Computed values

formula & space group & case & method & remark & result \\
\hline
RuNa$_{2}$F$_{6}$ & P-31m, No. 162 & neutral sodium vacancy, 27-atom supercell & WC & - & density of electronic states g(E) within roughly 0.4 eV on either side of the Fermi level 0.451 states/eV per atom; spin polarization near E$_F$ -99.86 %; net spin magnetic moment per cell 7 Bohr magnetons; largest local spin magnetic moment μ$_{spin}$ 1.635 Bohr magnetons \\
V$_2$MoRu$_3$ & P4/mmm, No. 123 & neutral Mo vacancy, supercell of 24 atoms & r2SCAN+SOC & - & density of electronic states g(E) within roughly 0.4 eV on either side of the Fermi level 0.986 states/eV per atom \\
TiCu$_3$ & P6$_3$/mmc, No. 194 & Zn replacing Cu, sublattice concentration 1/18 & HSE06 & - & density of electronic states g(E) within roughly 0.4 eV on either side of the Fermi level 0.583 states/eV per atom \\
TiTa$_5$ & P2$_1$/m, No. 11 & W replacing Ti, sublattice concentration 1/4 & PBEsol & - & density of electronic states g(E) within roughly 0.4 eV on either side of the Fermi level 1.359 states/eV per atom \\
Sr$_3$Au$_4$Cu$_2$ & C2/m, No. 12 & Ag replacing Cu, sublattice concentration 1/6 & HSE06 & - & density of electronic states g(E) within roughly 0.4 eV on either side of the Fermi level 0.326 states/eV per atom \\
Pd5SnGe & P4/mmm & Cd substituting for Sn, 1 in 4 & optPBE-vdW & - & density of electronic states g(E) within roughly 0.4 eV on either side of the Fermi level 0.261 states/eV per atom \\
Ti$_2$VCN$_2$ & I4/mmm, No. 139 & Ni replacing vanadium, sublattice concentration 1/5 & PBEsol & - & density of electronic states g(E) within roughly 0.4 eV on either side of the Fermi level 0.415 states/eV per atom \\
SnGeIn$_4$Se$_8$ & R3m, No. 160 & neutral Ge-on-Se antisite (next to 3 In and 1 Sn), supercell of 28 atoms & PBEsol & - & density of electronic states g(E) within roughly 0.4 eV on either side of the Fermi level 0.204 states/eV per atom \\
Y$_2$Co$_3$Ge & R$\bar{3}$m, No. 166 & Zr replacing Y, sublattice concentration 1/8 & HSE06 & - & density of electronic states g(E) within roughly 0.4 eV on either side of the Fermi level 0.477 states/eV per atom \\
Mo$_2$CrMn$_3$ & R$\bar{3}$m, No. 166 & W replacing Mo, sublattice concentration 1/8 & mBEEF & doubtful & density of electronic states g(E) within roughly 0.4 eV on either side of the Fermi level 0.972 states/eV per atom; spin polarization near E$_F$ -13.38 %; net spin magnetic moment per cell 19.68 Bohr magnetons; largest local spin magnetic moment μ$_{spin}$ 2.472 Bohr magnetons \\
MgYSn$_2$ & I4/mmm, No. 139 & neutral native Sn interstitial, supercell of 36 atoms & r2SCAN+rVV10 & - & density of electronic states g(E) within roughly 0.4 eV on either side of the Fermi level 0.430 states/eV per atom \\
Pt$_2$Cu$_5$Ge & Pbam, No. 55 & Ag replacing Pt, sublattice concentration 1/8 & r2SCAN+SOC & - & density of electronic states g(E) within roughly 0.4 eV on either side of the Fermi level 0.321 states/eV per atom \\
Nb$_2$Mn$_3$Pt & P6$_3$/mmc, No. 194 & Pd replacing Pt, sublattice concentration 1/6 & LDA & - & density of electronic states g(E) within roughly 0.4 eV on either side of the Fermi level 1.027 states/eV per atom \\
Sc2AsTe & P63/mmc & (11-20) surface, 9.8 Å film & HSE06 & - & density of electronic states g(E) within roughly 0.4 eV on either side of the Fermi level 0.372 states/eV per atom \\
Y$_6$CSe$_5$ & C2/m, No. 12 & - & PBEsol & - & density of electronic states g(E) within roughly 0.4 eV on either side of the Fermi level 0.394 states/eV per atom \\
TiPdGe & P31m, No. 157 & Mn replacing Ti, sublattice concentration 1/9 & HSE06 & doubtful: the cell isn't fully relaxed & density of electronic states g(E) within roughly 0.4 eV on either side of the Fermi level 0.332 states/eV per atom; spin polarization near E$_F$ 1.33 %; net spin magnetic moment per cell 4.457 Bohr magnetons; largest local spin magnetic moment μ$_{spin}$ 4.433 Bohr magnetons \\
molybdenum boron carbide & Cmcm, No. 63 & - & r2SCAN+rVV10 & - & density of electronic states g(E) within roughly 0.4 eV on either side of the Fermi level 0.363 states/eV per atom \\
ordered Ta$_{0.5}$Nb$_{0.5}$Ni & Imma, No. 74 & - & r2SCAN+rVV10 & - & density of electronic states g(E) within roughly 0.4 eV on either side of the Fermi level 0.568 states/eV per atom; formation energy referenced to the P4/nmm phases of TaNi and NbNi 1.147 meV atom⁻¹ \\
AuCu6Sn5 & Pm & - & PBEsol & - & density of electronic states g(E) within roughly 0.4 eV on either side of the Fermi level 0.363 states/eV per atom \\
Ag$_2$Al & P$\bar{6}$2m, No. 189 & - & PBEsol & - & density of electronic states g(E) within roughly 0.4 eV on either side of the Fermi level 0.261 states/eV per atom \\
SrIr$_2$GaSn & P4/nmm, No. 129 & neutral Ir vacancy (4-fold site), supercell of 30 atoms & HSE06 & - & density of electronic states g(E) within roughly 0.4 eV on either side of the Fermi level 0.399 states/eV per atom \\
Y$_2$TaNbSi$_2$ & P$\bar{4}$m2, No. 115 & neutral native Nb interstitial, supercell of 24 atoms & r2SCAN & - & density of electronic states g(E) within roughly 0.4 eV on either side of the Fermi level 0.697 states/eV per atom \\
zirconium ruthenium phosphide & P31m, No. 157 & neutral Zr vacancy, supercell of 27 atoms & AM05 & - & density of electronic states g(E) within roughly 0.4 eV on either side of the Fermi level 0.490 states/eV per atom \\
Nb$_4$WC$_2$N$_3$ & P$\bar{6}$m2, No. 187 & neutral W vacancy, supercell of 40 atoms & PBEsol & - & density of electronic states g(E) within roughly 0.4 eV on either side of the Fermi level 0.449 states/eV per atom \\